Calculated properties

At the hybrid DFT (HSE06) level, a pair made of Mn substituting for Ga and Zn substituting for Ga in hexagonal gallium nitride (defect charge -1, total spin 2, approximate point group Cs) shows a net unpaired spin on all gallium atoms combined of 0.10 electrons, a net unpaired spin on all manganese atoms combined of 3.84 electrons, a net unpaired spin on all nitrogen atoms combined of 0.06 electrons and a net unpaired spin on all zinc atoms combined of 0.00 electrons.